Computed values

- rhombohedral ScTiFe2O6 (space group R3, rhombohedral): r2SCAN meta-GGA (remark: not the ground state; doubtful) density of states within about 0.4 eV of the Fermi level 0.288 states/eV per atom, spin polarisation near the Fermi level -100 %
- Pt3PdGeSi3 (space group Pm): DFT (PBEsol) density of states within about 0.4 eV of the Fermi level 0.252 states/eV per atom
- C14 HfOs2, Zr at the Hf position, site fraction 1/12: DFT (PBE) density of states within about 0.4 eV of the Fermi level 0.896 states/eV per atom
- monoclinic ordered Pt2Ge0.5Si0.5 (space group C2/m, monoclinic), Zn at the Si position, site fraction 1/4: DFT (PBE) (remark: doubtful) density of states within about 0.4 eV of the Fermi level 0.322 states/eV per atom
- trigonal NbSi3C4 (space group P3m1, trigonal), neutral Si vacancy defect (site 1 of 3), supercell size: 32 atoms: AM05 density of states within about 0.4 eV of the Fermi level 0.301 states/eV per atom
- RuRhAl2 (space group P4/mmm): revTPSS density of states within about 0.4 eV of the Fermi level 0.397 states/eV per atom
- rock-salt scandium(III) nitride, Hf at the Sc position, site fraction 1/16: WC density of states within about 0.4 eV of the Fermi level 0.069 states/eV per atom
- Ru3Al2Si (space group P-3m1): DFT (PBE) density of states within about 0.4 eV of the Fermi level 0.502 states/eV per atom
- W2Mo (space group Fmmm): rSCAN density of states within about 0.4 eV of the Fermi level 0.509 states/eV per atom
- tetragonal copper thiochromite (space group I41/amd, tetragonal), neutral O interstitial defect, supercell size: 28 atoms: DFT (PBEsol) density of states within about 0.4 eV of the Fermi level 0.381 states/eV per atom, spin polarisation near the Fermi level 71.22 %, net spin moment of the cell 19.99 μB, largest spin moment on one atom 2.430 μB
- trigonal zirconium ruthenium phosphide (space group P31m, trigonal), Cu at the Ru position, site fraction 1/9: AM05 density of states within about 0.4 eV of the Fermi level 0.512 states/eV per atom
- 1H-CaAlSi: DFT (PBE) density of states within about 0.4 eV of the Fermi level 0.354 states/eV per atom